Simulation summary

silicon (100) surface in the 2×1 reconstruction with one hydrogen atom at each end of every dimer, etch step (*Si)2(*SiH)SiH + Br(g) → (*Si)2(*SiH)Si• + HBr(g) (Br• taking H), simulation cell of 1.18 nm²; RPBE//r2SCAN+rVV10 (remark: r2SCAN+rVV10 missed its lab check on barriers; a barrierless path may exist; a lower path may exist; semilocal DFT tends to lower or remove radicals' barriers; the product is barely a minimum; the saddle may be that of another motion); reverse barrier (from the adsorbed products): -0.01 eV; overall barrier (largest rise from any state to a later one, desorption included): 0.08 eV
hydroxylated hexagonal La2O3(0001) at a coverage of 10.0 OH per nm², reaction O-H* + AlMe3 → O-AlMe2* + CH4 (first ligand exchange), A = 1.20 nm² per surface cell; ωB97M-V//r2SCAN+rVV10 (remark: r2SCAN+rVV10 missed its lab check on barriers; other bonds change too); reverse barrier (from the adsorbed products): 1.95 eV
clean AlAs(001)-c(4×4)β, reaction Si2H6(g) → SiH3* + SiH3* (dissociative adsorption) at the two atoms of one dimer (bare As and bare As), the dimer is the middle one of its block, 1.28 nm² cell; HSE06-D3(BJ)//r2SCAN+rVV10 (remark: r2SCAN+rVV10 missed its lab check on barriers; other bonds change too); reverse barrier: 0.96 eV
β-Si3N4(0001) at surface densities of 6.0 F nm⁻² and 6.0 NH nm⁻², etch step (*N)2SiF2 + H2O(g) → (*N)SiF2(OH) + *NH (H2O breaking the Si-N back bond; once the site has reacted with 1 HF; the site also has a dative bond to *NH2), simulation cell of 1.50 nm²; RPBE//r2SCAN+rVV10 (remark: r2SCAN+rVV10 missed its lab check on barriers; a higher saddle may lie on the way; a lower path may exist; other bonds change too); reverse barrier: 2.31 eV
α-cristobalite SiO2(101) with 4.9 single silanols per nm², reaction O-Zr(C5H5)(NMe2)2* + O3 → O-Zr(C5H5)(NMe2)(NMeCH2-OOOH)* (oxidant's insertion; following O-H* + ZrCp(NMe2)3 → O-Zr(C5H5)(NMe2)2* + HNMe2; the grafted Zr is bonded to one O of the surface), 1.63 nm² cell; r2SCAN+rVV10 (remark: not checked against measurements; a higher saddle may lie on the way; a lower path may exist; one determinant describes ozone poorly); reverse barrier: 2.06 eV
near-interface Si dangling bond with three O back-bonds at SiO2/Si-strained Si0.75Ge0.25(110), 4.3 Å into the amorphous SiO2 from interface 2, total charge 0, reaction: Si• + H2S → Si-SH + H; r²SCAN (remark: one path at one site in one model; the bonds that change differ from those named; an end point may not be fully relaxed; may include a change elsewhere in the stack; only one step of a longer route, starting from an intermediate; not checked against measurements); reverse barrier: 0.32 eV
clean (0001) face of AlN in the (2×2) aluminum-adatom phase, reaction PH3(g) → PH2* + H* (dissociative adsorption; PH2 goes to the Al rest atom and H to the Al adatom) at an adatom and the nearest rest atom (bare Al and bare Al), in-plane supercell area of 1.00 nm²; r2SCAN+rVV10 (remark: this method missed its lab check on barriers; a lower path may exist; one fragment hasn't reached its own site; other bonds change too); reverse barrier: 1.38 eV
hydroxylated β-Ga2O3(010) with 5.8 μ1-OH and 5.8 μ-OH per nm², etch step *Ga + *OH + HF(g) + H2O(g) → *Ga-F + H2O(g) + H2O(g) (HF turning OH into H2O, with H2O as the proton's relay), simulation cell of 1.37 nm²; HSE06-D3(BJ)//r2SCAN+rVV10 (remark: not checked against measurements; a barrierless path may exist; a higher saddle may lie on the way; the saddle covers only a later part of the step; the saddle covers only part of the step); reverse barrier (from the adsorbed products): 0.13 eV
otherwise clean Al0.25Ga0.75N(10-10) surface, reaction NH3(g) + CH3* → NH2* + CH4(g) (exchange with a surface group; the molecule's H atom bonds to the surface group's C atom, and the rest of the molecule stays on the surface) at a surface Ga atom, next to an H-covered N atom, in-plane cell area 1.29 nm²; ωB97M-V//r2SCAN+rVV10 (remark: not checked against measurements; a higher saddle may lie on the way; one random arrangement of the alloy; the barrier may be largely the molecule's release from another site; the saddle covers only a later part of the step; the saddle covers only part of the step); reverse barrier (from the adsorbed products): 0.74 eV
amorphous HfO2 with 6.7 OH per nm², etch step *Hf + *OH + HCl(g) → *Hf-Cl + H2O(g) (HCl turning OH into H2O), 1.19 nm² cell; HSE06-D3(BJ)//r2SCAN+rVV10 (remark: not checked against measurements; a barrierless path may exist; a higher saddle may lie on the way; a lower path may exist; one patch of a glass that a learned potential made; the saddle covers only a later part of the step; the saddle covers only part of the step); reverse barrier (from the adsorbed products): 0.08 eV
SiO2 on Si(001) (model 3), Si dangling bond (backed by three Si, a model of the Pb1 centre) near the interface, 1.0 Å into the Si from interface 1, total charge -1, reaction: Si-H → bare Si + H in a nearby bond; HISS (remark: one path at one site in one model; the bonds that change differ from those named; the same calculation in HSE06 missed its lab check); reverse barrier: 0.27 eV